Calculated properties

Within a mean-field microkinetic model on rev-vdW-DF2 (worse than guessing on published processes), thermal ALD of Ir on Ir(111) from Ir(CH2CHCH2)3, then CH3OH (doses: 10 Pa for 2 s then 100 Pa for 10 s, with 5 s purges) (remark: this model missed its lab check; the precursor already loosens a ligand as it lands; the model has no sink for the precursor's carbon, so any that stays limits growth; no growth of Ir, with solid C favoured; that may be false, as this functional puts deposition too far uphill) is found to have a net Ir loading per cycle at T = 200 °C of 0.020 atoms/nm².